Calculated properties

When Pb$_2$Ge$_8$SeS$_3$Te$_6$ [Cm] is calculated with DFT-PBEsol, the m$_h$* (harmonic average over directions) is 0.105 mₑ and the mixing energy relative to PbGe$_4$S$_2$Te$_3$ and PbGe$_4$Se$_2$Te$_3$ in the Cm structure is 0.179 meV/atom.
When Sn2PtS4Se2 [Cm] is calculated with rev-vdW-DF2 (remark: doubtful), the m$_h$* (harmonic average over directions) is 0.584 mₑ.
When LaSeO$_3$F [P2$_1$/m] is calculated with DFT-r2SCAN, the m$_h$* (harmonic average over directions) is 2.218 mₑ.
When Ge3SSeTe [Cm, No. 8] is calculated with DFT (LDA), the m$_h$* (harmonic average over directions) is 0.066 mₑ.
We ran r2SCAN+D3(BJ) on ordered PtSe$_{0.25}$S$_{1.75}$ [Pm] (remark: doubtful) and found that its m$_h$* (harmonic average over directions) is 1.348 mₑ.
We ran PBEsol+D3 on Ag$_2$CdSiS$_2$Se$_2$ [Fmm2] and found that its m$_h$* (harmonic average over directions) is 0.667 mₑ.
We ran BEEF-vdW on Cs$_2$MgSn [Cmcm] (remark: doubtful) and found that its m$_h$* (harmonic average over directions) is 0.994 mₑ.
When CuInSeS [Cc] is calculated with DFT-HSE06, the m$_h$* (harmonic average over directions) is 0.430 mₑ and the mixing energy relative to CuInSe$_2$ and CuInS$_2$ in the I-42d structure is 3.237 meV/atom.
When a freestanding sheet of Hf$_3$S$_2$Se$_2$Te$_2$ [C2] (2 layers) is calculated with r2SCAN+D3(BJ), the m$_h$* (harmonic average over directions) is 0.209 mₑ.
We ran WC on MgSbSe$_2$Br [C2/m] and found that its m$_h$* (harmonic average over directions) is 1.585 mₑ.
When TeBiCl [Cmc2$_1$] is calculated with r2SCAN+D3(BJ), the m$_h$* (harmonic average over directions) is 0.843 mₑ.
We ran DFT-HSE06 on Sr2GeO4 [I4/mmm] (remark: doubtful) and found that its m$_h$* (harmonic average over directions) is 1.345 mₑ.
When Ba$_6$Mg$_6$As$_5$PH$_6$ [P31m] is calculated with mBEEF, the m$_h$* (harmonic average over directions) is 0.681 mₑ and the mixing energy relative to BaMgAsH and BaMgPH in the P3m1 structure is 0.267 meV/atom.
We ran sX-LDA on Bi$_2$Sb$_2$STe$_5$ [P2/m] (remark: doubtful: the gap is so narrow that the bands may be inverted) and found that its m$_h$* (harmonic average over directions) is 0.117 mₑ.
We ran DFT-PBEsol on BaCa$_2$MgSi$_2$O$_8$ [P-3] (remark: doubtful) and found that its m$_h$* (harmonic average over directions) is 3.583 mₑ.
When Cu2HgSiTe3S [Cm] is calculated with DFT-r2SCAN (remark: doubtful: the gap is so narrow that the bands may be inverted), the m$_h$* (harmonic average over directions) is 0.205 mₑ.
When Mg$_2$CdHgZn$_4$Te$_8$ [Amm2] is calculated with DFT-r2SCAN, the m$_h$* (harmonic average over directions) is 0.274 mₑ and the mixing energy relative to MgCdZn$_2$Te$_4$ and MgHgZn$_2$Te$_4$ in the I-42m structure is -0.007 meV/atom.
We ran DFT-r2SCAN on Tl$_2$GeF$_6$ [Fm-3m] and found that its m$_h$* (harmonic average over directions) is 1.308 mₑ.
When Al$_5$GaP$_5$As [P1] is calculated with DFT-PBEsol, the m$_h$* (harmonic average over directions) is 0.303 mₑ, the Voigt–Reuss–Hill shear modulus is 45.59 GPa, the isotropic Young's modulus in the Voigt–Reuss–Hill (VRH) scheme is 115.8 GPa, the highest phonon frequency at q = 0 for the cell used in the calculation is 435.3 1/cm, the mixing energy relative to Ga$_6$P$_5$As and Al$_6$P$_5$As in the C2 structure is 3.358 meV/atom and the VRH Poisson's ratio is 0.270.
We ran PBEsol+SOC on VH$_4$O$_2$ICl [Cm] (remark: not the ground state; doubtful) and found that its m$_h$* (harmonic average over directions) is 3.490 mₑ.
We ran DFT-r2SCAN on H$_2$P$_2$ZrO$_6$ [P-3] (remark: doubtful) and found that its m$_h$* (harmonic average over directions) is 3.080 mₑ.
When Al$_4$AsPSb$_2$ [C2] is calculated with DFT-HSE06, the m$_h$* (harmonic average over directions) is 0.301 mₑ and the mixing energy relative to Al$_2$AsSb and Al$_2$PSb in the I-42d structure is 1.092 meV/atom.
When Li2CdGeS4 [Fmm2] is calculated with DFT-r2SCAN (remark: doubtful), the m$_h$* (harmonic average over directions) is 0.895 mₑ.
We ran DFT-r2SCAN on BaAl$_2$Po$_4$ [I422] and found that its m$_h$* (harmonic average over directions) is 0.263 mₑ, its Voigt–Reuss–Hill shear modulus is 13.46 GPa, its isotropic Young's modulus in the Voigt–Reuss–Hill (VRH) scheme is 33.71 GPa, its elastic constant C$_{11}$ is 31.91 GPa, its elastic constant C$_{12}$ is 16.17 GPa and its elastic constant C$_{13}$ is 14.49 GPa.